Simulation summary

AgNpBr4 (space group P2/m) by r²SCAN+rVV10 shifted to the HSE06 gap → E_onset (direct absorption, α = 1/μm) 3.06 eV, calculated onset–gap separation (E_onset − E_gap) 0.09 eV, E_onset (direct absorption, α = 10/μm) 3.12 eV, absorption coefficient at 589 nm from direct transitions 0.00 per μm, theoretical maximum power conversion efficiency of a 0.5 μm thick solar cell from direct absorption 3.8 %